Simulation summary

- Sc3GaN in No. 221: DFT (r2SCAN) formation energy -1.31 eV/atom
- CsLiS in No. 194: PET-OMAD-S (machine-learned potential) formation energy -1.17 eV/atom
- HgZn3Se2Te2 in Cm: DFT (PBEsol) formation energy -0.41 eV/atom
- Zr3Co6Al2In in No. 71: rVV10 (remark: doubtful: it includes the strain energy of another functional's geometry) formation energy -0.44 eV/atom
- Ba2Au in No. 164: DFT (r2SCAN) formation energy -0.56 eV/atom
- BaAg3Ga in I4mm: AM05 formation energy -0.20 eV/atom
- CoPdPt2Ni4Ge2Si2 in No. 107: DFT (r2SCAN) formation energy -0.44 eV/atom
- Cd2SnPbPAs3 in No. 1: PET-OMAD-S (machine-learned potential) formation energy 0.01 eV/atom
- YAgS2 in C2: DFT (r2SCAN) formation energy -1.57 eV/atom
- Zr3NbN4 in No. 139: PET-OMAD-S (machine-learned potential) formation energy -1.77 eV/atom
- Cd2SeS in No. 12: PET-OMat-S (machine-learned potential) formation energy -0.49 eV/atom
- La2LuAlO6 in No. 148: r2SCAN+D3(BJ) (remark: doubtful: it includes the strain energy of another functional's geometry) formation energy -3.70 eV/atom
- Ti4SiN3 in No. 166: DFT (LDA) (remark: doubtful: it includes the strain energy of another functional's geometry) formation energy -1.80 eV/atom
- Sc4InAl2N7 in R3m: PET-MAD-S 1.6 (machine-learned potential) formation energy -1.62 eV/atom
- CaSn2Se3 in Immm: hybrid DFT (HSE06) formation energy -0.98 eV/atom
- Ga2Al4N5As in No. 8: hybrid DFT (HSE06) formation energy -0.85 eV/atom